DFT results

crystal; symmetry; method; states at the Fermi level [per eV per atom]
tetragonal BaMgSn; P4/nmm; r2SCAN; 0.087
GdNi3Al9; R32; r2SCAN; 0.18